Q: What does r²SCAN+U+rVV10 with independent particles and HSE06's gap, at 589 nm give for DyCuO3 (Pnma) (gap: HSE06, wavelength: 589, thickness: 30) (remark: 4f levels left out)?
A: The sub-direct-gap refractive index n(589 nm) is 3.48 and the refractive-index anisotropy Δn at 589 nm (when below the direct energy gap) is 0.335.

Q: What does r²SCAN+rVV10 with independent particles and HSE06's gap, at 589 nm give for triclinic N2 Na2 O3 (P-1, #2) (gap: HSE06, wavelength: 589, thickness: 500)?
A: The sub-direct-gap refractive index n(589 nm) is 1.73 and the refractive-index anisotropy Δn at 589 nm (when below the direct energy gap) is 0.614.

Task: estimate the r²SCAN with independent particles and HSE06's gap, at 589 nm result for triclinic Ca$_9$Hg$_{11}$O$_{20}$ (calcium mercury oxide) (P-1, #2) (gap: HSE06, wavelength: 589, thickness: 500).
Answer: sub-direct-gap refractive index n(589 nm) 1.85 and refractive-index anisotropy Δn at 589 nm (when below the direct energy gap) 0.150

Q: What does r²SCAN with independent particles and HSE06's gap, at 589 nm give for monoclinic Cl8 S3 Se1 Sn2 Zn4 (P2/c, #13) (gap: HSE06, wavelength: 589, thickness: 500)?
A: The sub-direct-gap refractive index n(589 nm) is 2.04 and the refractive-index anisotropy Δn at 589 nm (when below the direct energy gap) is 0.023.